Calculated properties

| Compound | Symmetry | Method | L* value | CIELAB a* | b* value | Metric chroma C*_ab |
|---|---|---|---|---|---|---|
| NbPd₂Pt | Pmmn | DFT-r2SCAN | 80 | 0.00 | -2 | 2 |